Computed values

When TiN(111), with a full layer of O in the places of the next N, after adsorbing 9.7 Cl per nm² (surface area of 0.93 nm² per cell) is calculated with r²SCAN+rVV10 (remark: a rebuilt layer, which a real surface needn't reach; from a provisional projection), the avg. Cl-Ti ICOHP (added Cl bonded to 3 Ti, ≥1 of them over 0.6 Å above it) is -1.88 eV and the mean Cl–Ti bond index ICOBI for added Cl located more than 0.6 Å below the topmost of its 3 bonded Ti is 0.29.

When a rearranged form of bare C54-TiSi2(001), after adsorbing 7.7 Cl per nm² (surface area of 1.57 nm² per cell) is calculated with r²SCAN+rVV10 (remark: a rebuilt layer, which a real surface needn't reach; from a provisional projection), the mean Cl-Ti ICOHP (added Cl bonded to 1 Si and 1 Ti) is -2.22 eV, the mean Cl-Ti bond order ICOBI (added Cl bonded to 1 Si and 1 Ti) is 0.40, the mean Cl-Si ICOHP (added Cl bonded to 1 Si and 1 Ti) is -3.71 eV and the mean Cl-Si bond order ICOBI (added Cl bonded to 1 Si and 1 Ti) is 0.49.